First-principles data

Task: estimate the r²SCAN+SOC result for a neutral Sb antisite on the As site (SbAs) (site 1 of 2) in triclinic Y₆Sb₂As₃Te in P1̄, triclinic (pure-element reservoirs, 36-atom supercell) (remark: doubtful: it includes the strain energy of another functional's geometry).
Answer: energy of formation 1.06 eV

Task: estimate the PET-OMat-S (machine-learned potential) result for a neutral Pb vacancy (next to 2 S and 4 Se) in Pb3SnS2Se2 in Cmmm (32-atom cell, from the pure elements).
Answer: energy of formation 1.25 eV

Q: What does DFT-PBEsol give for a neutral N vacancy (VN) (site 5 of 5) in trigonal W₄Ta₂CN₅ in P3m1, trigonal (pure-element reservoirs, 48-atom supercell)?
A: The energy of formation is 3.60 eV.

Task: estimate the PET-MAD-S 1.6 (machine-learned potential) result for a neutral Mg antisite on the Al site (MgAl) in hexagonal AlMg₃B₈ in P6/mmm, hexagonal (pure-element reservoirs, 48-atom supercell).
Answer: energy of formation -0.09 eV

Q: What does DFT-r2SCAN give for a neutral Bi vacancy (VBi) in hexagonal Bi₃Ga₃Zr₁₀ in P6̄2m, hexagonal (pure-element reservoirs, 32-atom supercell)?
A: The energy of formation is 3.30 eV.

Task: estimate the rMS-RPBEl result for a neutral Y-on-Pd antisite (next to 8 Au and 4 Pd) in YPd3Au4 in C2/m (32-atom cell, from the pure elements) (remark: doubtful: it includes the strain energy of another functional's geometry).
Answer: energy of formation -2.61 eV

Task: estimate the DFT-HSE06 result for a neutral Se vacancy (VSe) (site 2 of 2) in orthorhombic ZnBeSe₂ in Pmc2₁, orthorhombic (pure-element reservoirs, 32-atom supercell).
Answer: energy of formation 3.70 eV

Q: What does DFT-HSE06 give for a neutral Ge vacancy (VGe) (site 2 of 4) in tetragonal ordered Sn₀.₅Ge₃.₅C in I4̄m2, tetragonal (pure-element reservoirs, 50-atom supercell) (remark: doubtful: it includes the strain energy of another functional's geometry)?
A: The energy of formation is 0.48 eV.

Task: estimate the LAK result for a neutral Al vacancy (VAl) (site 2 of 3) in rhombohedral Al₇GaAs₄Sb₄ in R3, rhombohedral (pure-element reservoirs, 32-atom supercell) (remark: doubtful: it includes the strain energy of another functional's geometry).
Answer: energy of formation 1.98 eV

Q: What does SevenNet-l3i5 (machine-learned potential) give for a neutral Mo-on-Pd antisite in Ti2MoPd in Fm-3m (32-atom cell, from the pure elements)?
A: The energy of formation is 0.69 eV.

Task: estimate the DFT-HSE06 result for a neutral Zr vacancy (VZr) in orthorhombic TiZr₂GeO₈ in C222, orthorhombic (pure-element reservoirs, 48-atom supercell) (remark: doubtful: it includes the strain energy of another functional's geometry).
Answer: energy of formation 17.05 eV

Task: estimate the PET-MAD-S 1.6 (machine-learned potential) result for a neutral Sn antisite on the Pd site (SnPd) (site 1 of 4) in tetragonal Sn₂AuPd₉ in P4/mmm, tetragonal (pure-element reservoirs, 24-atom supercell).
Answer: energy of formation -1.30 eV